First-principles data

Formula, Space group, Method, Result
TiGeO4, I41md, r2SCAN, hydrostatic piezoelectric strain constant 0.3 pC/N; lowest principal piezoelectric d coefficient (E ∥ polar axis) -0.6 pC/N; highest piezoelectric charge constant in shear 10.1 pC/N; k²_max (thickness-shear mode) 0.8 %
Zn2LiCl5, P21, r2SCAN+rVV10, hydrostatic piezoelectric strain constant 0.5 pC/N; lowest principal piezoelectric d coefficient (E ∥ polar axis) -10.3 pC/N; highest piezoelectric charge constant in shear 22.7 pC/N; k²_max (thickness-shear mode) 8.5 %
Zn(OH)I, Cc, r2SCAN+rVV10, hydrostatic piezoelectric strain constant 0.9 pC/N; highest piezoelectric charge constant in shear 12.4 pC/N; k²_max (thickness-shear mode) 2.4 %
Cs2AsCl5, I4mm, r2SCAN+rVV10, hydrostatic piezoelectric strain constant 0.9 pC/N; lowest principal piezoelectric d coefficient (E ∥ polar axis) -1.7 pC/N; highest piezoelectric charge constant in shear 8.5 pC/N; k²_max (thickness-shear mode) 1.0 %
TiNaKO3, I4mm, r2SCAN, hydrostatic piezoelectric strain constant 2.4 pC/N; lowest principal piezoelectric d coefficient (E ∥ polar axis) -0.8 pC/N; highest piezoelectric charge constant in shear 39.3 pC/N; k²_max (thickness-shear mode) 6.9 %
NbLiK2O4, Amm2, r2SCAN, hydrostatic piezoelectric strain constant 33.5 pC/N; lowest principal piezoelectric d coefficient (E ∥ polar axis) -10.6 pC/N; highest piezoelectric charge constant in shear 130.6 pC/N; k²_max (thickness-shear mode) 62.0 %
K2Dy3O(BO3)3, Cm, r2SCAN, hydrostatic piezoelectric strain constant 5.4 pC/N; highest piezoelectric charge constant in shear 41.8 pC/N; k²_max (thickness-shear mode) 18.2 %
Ti2HoKO6, Pmc21, r2SCAN, hydrostatic piezoelectric strain constant 18.7 pC/N; lowest principal piezoelectric d coefficient (E ∥ polar axis) -4.7 pC/N; highest piezoelectric charge constant in shear 70.7 pC/N; k²_max (thickness-shear mode) 36.8 %
lithium metaantimonate, R3c, r2SCAN, hydrostatic piezoelectric strain constant 4.0 pC/N; lowest principal piezoelectric d coefficient (E ∥ polar axis) -0.5 pC/N; highest piezoelectric charge constant in shear 2.5 pC/N; k²_max (thickness-shear mode) 0.4 %
NaNO2, Imm2, r2SCAN, hydrostatic piezoelectric strain constant 1.9 pC/N; lowest principal piezoelectric d coefficient (E ∥ polar axis) -0.8 pC/N; highest piezoelectric charge constant in shear 22.1 pC/N; k²_max (thickness-shear mode) 6.6 %
tantalum oxide phosphate, Cc, r2SCAN, hydrostatic piezoelectric strain constant 15.4 pC/N; highest piezoelectric charge constant in shear 66.6 pC/N; k²_max (thickness-shear mode) 31.1 %
LaCaLiN2, P3m1, r2SCAN+rVV10, hydrostatic piezoelectric strain constant 5.1 pC/N; lowest principal piezoelectric d coefficient (E ∥ polar axis) -10.0 pC/N; highest piezoelectric charge constant in shear 150.3 pC/N; k²_max (thickness-shear mode) 53.8 %
AlNaSiS4, I222, r2SCAN, hydrostatic piezoelectric strain constant 0.0 pC/N; highest piezoelectric charge constant in shear 25.4 pC/N; k²_max (thickness-shear mode) 7.9 %
gallium orthophosphate, I-4, r2SCAN+rVV10, hydrostatic piezoelectric strain constant 0.0 pC/N; highest piezoelectric charge constant in shear 22.5 pC/N; k²_max (thickness-shear mode) 9.1 %
Cs3Ta3O6(BO3)2, P31m, r2SCAN, hydrostatic piezoelectric strain constant 46.9 pC/N; lowest principal piezoelectric d coefficient (E ∥ polar axis) -12.8 pC/N; highest piezoelectric charge constant in shear 66.4 pC/N; k²_max (thickness-shear mode) 43.6 %
NbLi2KS4, I-42m, r2SCAN, hydrostatic piezoelectric strain constant 0.0 pC/N; highest piezoelectric charge constant in shear 22.9 pC/N; k²_max (thickness-shear mode) 3.8 %